DFT results

Si(100)-(2×1), with one H on each dimer atom, carrying the product of Si-H* + MoO2Cl2 → Si-MoO2Cl* + HCl (with one of its O inserted into a bond of the surface), reaction MoOCl(μ-O)* + H2 → MoHO(μ-O)* + HCl, 1.18 nm² cell | rev-vdW-DF2//r²SCAN+rVV10 (remark: not checked against measurements; the precursor's own reaction is doubtful) | energy of desorption of the volatile product 0.72 eV